1. Na/InSe monolayer with one upper-face Se monovacancy (one Na atom, no substrate): HSE06+rVV10 on r2SCAN+rVV10 geometries (remark: not checked against measurements) barrier to pass through the sheet from where it lands (from above) 2.08 eV, barrier to pass through the sheet from where it lands (from below) 2.32 eV
2. single W atom on free-standing graphene with a C monovacancy: r2SCAN+rVV10 (remark: not checked against measurements; leaving the opening costs more) barrier to pass through the sheet from where it lands 4.21 eV
3. single Mn atom on freestanding pristine monolayer 1H-MoSe2: r2SCAN+rVV10 (remark: not checked against measurements; assumes that the spin changes freely) barrier to pass through the sheet from where it lands 0.94 eV
4. Au/1H-TaS2 monolayer with one upper-face S monovacancy (one Au atom, no substrate): RPBE on rev-vdW-DF2 geometries (remark: not checked against measurements) barrier to pass through the sheet from where it lands (from above) 4.29 eV, barrier to pass through the sheet from where it lands (from below) 4.29 eV
5. W (single atom) / free-standing pristine 1L GaSe: r2SCAN+rVV10 (remark: not checked against measurements; the top is a crossing of two electronic states; a trap on the path costs more to leave) barrier to pass through the sheet from where it lands 0.34 eV
6. one Ag atom on free-standing 1L 1H-MoS2 with a 21.8°-misoriented 5-7 tilt boundary with Mo-Mo bonds: HSE06+rVV10 on r2SCAN+rVV10 geometries (remark: not checked against measurements) barrier to pass through the sheet from where it lands 2.74 eV
7. single Ni adatom on freestanding graphene with one C vacancy, lattice expanded 4% in both in-plane directions: RPBE on r2SCAN+rVV10 geometries (remark: not checked against measurements; leaving the opening costs more) barrier to pass through the sheet from where it lands 1.18 eV
8. single Sn atom on freestanding 1H-phase MoSe2 monolayer with two Se vacancies on opposite faces at nearest sites: r2SCAN+rVV10 (remark: not checked against measurements) barrier to pass through the sheet from where it lands 2.47 eV